r2SCAN+rVV10 run on bare amorphous HfO2, etch step *HfBr + HBr(g) → *HfBr-Br + H (on 1 O) (HBr splitting its H-Br bond; once the site has reacted with 1 HBr), 1.19 nm² cell (remark: one patch of a glass that a learned potential made) finished: hafnium-bromine distance in the transition-state geometry, for the bond that forms = 3.20 Å, interatomic Br-H distance in the activated complex (bond cleaved by the reaction) = 1.83 Å, minimum possible magnitude of the TS imaginary frequency = 21 1/cm